{"compound": "Ba2 S3", "space_group": "I41md", "method": "r2SCAN+U+rVV10", "magnetic moment [μB per atom]": 0.00}
{"compound": "S4 Zr3", "space_group": "Cmmm", "method": "r2SCAN", "magnetic moment [μB per atom]": 0.00}
{"compound": "K1 La1 Te2", "space_group": "R-3m", "method": "r2SCAN", "magnetic moment [μB per atom]": 0.00}
{"compound": "Cd3 Hg1 S4", "space_group": "P-43m", "method": "HSE06", "magnetic moment [μB per atom]": 0.00}
{"compound": "Ge7 Sc3", "space_group": "Cmmm", "method": "r2SCAN", "magnetic moment [μB per atom]": 0.00}
{"compound": "S2 Tl1 Y4", "space_group": "Cmcm", "method": "r2SCAN", "magnetic moment [μB per atom]": 0.00}
{"compound": "CdRh2O4", "space_group": "Fd-3m", "method": "r2SCANh", "magnetic moment [μB per atom]": 0.00}
{"compound": "Ca2TeCl2", "space_group": "P-3m1", "method": "r2SCAN+rVV10", "magnetic moment [μB per atom]": 0.00}
{"compound": "Al1 S6 Y3", "space_group": "Cmc21", "method": "r2SCAN+rVV10", "magnetic moment [μB per atom]": 0.00}
{"compound": "SrPtSb2", "space_group": "Cmcm", "method": "r2SCAN+rVV10", "magnetic moment [μB per atom]": 0.00}
{"compound": "LiZn3GaS5", "space_group": "P1", "method": "r2SCAN+rVV10", "magnetic moment [μB per atom]": 0.00}
{"compound": "MoB-type tungsten monoboride", "method": "LDA", "magnetic moment [μB per atom]": 0.00}